Calculated properties

crystal & space group & system & method & remark & result \\
\hline
tetragonal ordered Sc$_{0.5}$In$_{0.5}$N & P4/mmm, No. 123 & -1% axial strain in the [110] direction & DFT-r2SCAN & - & average volume per atom 12.1 Å³ per atom \\
orthorhombic F$_3$Hf$_2$N$_3$Pb$_2$ & Pmmm, No. 47 & external pressure of 16 GPa & PET-OMat-S (machine-learned potential) & - & average volume per atom 13.6 Å³ per atom \\
3C-CSi & - & ε$_{biax}$ = -2% in the (001) plane & DFT-PBE & - & strain energy 11.78 meV atom⁻¹; avg. in-plane stress (+ = tension) -9.311 GPa \\
monoclinic N$_4$O$_4$Ta$_3$V & Cm, No. 8 & +3% axial strain in the [010] direction & DFT-PBE & - & theoretical minimum direct energy gap 1.302 eV \\
S$_2$Sn & - & 2D sheet, uniaxially strained by +2% along a shortest lattice vector & DFT-PBEsol & - & strain energy 2.940 meV atom⁻¹; in-plane uniaxial stress (+ tensile, − compressive) 1.309 N/m \\
L11 CuPt & R-3m, No. 166 & +2% axial strain in the [0001] direction & WC & - & DOS near E$_F$ (about ±0.2 eV) 0.431 states/eV per atom; Fermi velocity averaged over the Fermi surface 7.424 10⁵ m/s \\
orthorhombic ordered ZnS$_{0.25}$Te$_{0.75}$ & Pmm2, No. 25 & - & DFT-PBEsol & - & density 5.495 g/cm3; avg. NN distance r$_{NN}$ 2.480 Å; cell length a 4.174 Å; unit-cell edge length b 8.367 Å; lattice constant c 5.853 Å; average Zn-site bond length (4 nearest neighbors) 2.556 Å \\
tetragonal ordered KTa$_{0.5}$Nb$_{0.5}$O$_3$ & P4/mmm, No. 123 & - & DFT (LDA) & without LO-TO splitting & maximum zone-center phonon frequency (no LO-TO splitting) 849 cm-1 \\
ScCdGe & P63mc & - & DFT-r2SCAN & - & ΔH$_f$ -0.36 eV/atom \\
LiH2OCl & Cmcm & - & WC & - & m$_e$* 0.46 m0 \\
tetragonal BaCa$_4$Si$_3$ & P4/mmm, No. 123 & - & DFT-PBE & - & B$_0$ 37 GPa \\
tetragonal BeS$_5$Zn$_4$ & I-4m2, No. 119 & in the BeZn$_4$Se$_5$ lattice & DFT-PBE & - & avg. NN distance r$_{NN}$ 2.419 Å; average S-site bond length (4 nearest neighbors) 2.435 Å \\